[r2SCAN, harmonic] SrZrGeO5 (space group C2/c), element: Sr: root-mean-square displacement of Sr along one axis at 298 K by r2SCAN = 0.122 Å